## monoclinic PdCoP2O7 (C2)
r²SCAN+U results
main component V_zz of the EFG tensor at Co: 9.00 ×10²¹ V/m²
Co quadrupolar asymmetry parameter η_Q: 0.25
Co quadrupolar coupling constant C_Q (absolute value): 91.4 MHz
highest-frequency Co NQR line: 19.5 MHz
main component V_zz of the EFG tensor at P: 5.40 ×10²¹ V/m²
P quadrupolar asymmetry parameter η_Q: 0.48

## gamma-BiB3O6 (P21/c)
DFT-r2SCAN results
minimum B–O interatomic distance: 1.43 Å
minimum Bi–O interatomic distance: 2.23 Å

## rhombohedral CuSbAsTe (R-3m)
r²SCAN+rVV10 results
minimum Cu–Te interatomic distance: 2.56 Å
minimum Sb–As interatomic distance: 2.69 Å

## YPt2Al (Pnma)
DFT-r2SCAN results
imaginary part of the interband dielectric function at 0.5 eV: 56
imaginary part of the interband dielectric function at 0.75 eV: 36
imaginary part of the interband dielectric function at 1 eV: 29
imaginary part of the interband dielectric function at 1.25 eV: 21
imaginary part of the interband dielectric function at 1.5 eV: 18
imaginary part of the interband dielectric function at 2 eV: 25

## monoclinic La6Sb3P2Se (C2/m)
r²SCAN+rVV10 results
mean Bader basin volume V_Bader of La: 23.6 Å3
mean Bader basin volume V_Bader of Sb: 42.7 Å3
mean Bader basin volume V_Bader of P: 34.6 Å3
mean Bader basin volume V_Bader of Se: 34.7 Å3

## hexagonal Al2NiTa6 (P-62m)
DFT-r2SCAN results
interband ε_2 averaged over 800–2500 nm: 33

## tetragonal CoSmAsO (P4/nmm)
DFT-r2SCAN results
main component V_zz of the EFG tensor at Co: -2.63 ×10²¹ V/m²
Co quadrupolar asymmetry parameter η_Q: 0.00
Co quadrupolar coupling constant C_Q (absolute value): 26.7 MHz
highest-frequency Co NQR line: 5.72 MHz
main component V_zz of the EFG tensor at As: -0.65 ×10²¹ V/m²
As quadrupolar asymmetry parameter η_Q: 0.00

## tetragonal Bi4Hf (P4/mcc)
r²SCAN+rVV10 results
main component V_zz of the EFG tensor at Hf: -17.4 ×10²¹ V/m²
Hf quadrupolar asymmetry parameter η_Q: 0.00
Hf quadrupolar coupling constant C_Q (absolute value): 1422 MHz
highest-frequency Hf NQR line: 305 MHz
main component V_zz of the EFG tensor at Bi: -76.5 ×10²¹ V/m²
Bi quadrupolar asymmetry parameter η_Q: 0.47

## tetragonal AlCo5Mg2B2 (P4/mbm)
DFT-r2SCAN results
net magnetization: 0.00 μB per atom

## monoclinic Ru5Mn2Cr (Cm)
DFT-r2SCAN results
G-modulus: 109 GPa
Young modulus: 279 GPa
Poisson's ratio ν: 0.28
ρ_calc: 10.3 g/cm³
hydrostatic bulk modulus: 207 GPa
universal anisotropy index A^U: 0.22

## Ba11Cd6Sb12 (C2/m)
r²SCAN+rVV10 results
K_0: 35 GPa

## MnCrSe4 (P2/m)
r²SCAN+rVV10 results
ω_p: 3.07 eV
Fermi-surface rms average of v_F: 4.77 ×10⁵ m/s
interconnect figure of merit ρλ: 26.2 ×10⁻¹⁶ Ω m²
lowest Drude plasma frequency: 2.47 eV
largest principal value of ω_p: 3.47 eV
product of bulk resistivity and mean free path (ρ_0λ) along the optimal axis: 20.1 ×10⁻¹⁶ Ω m²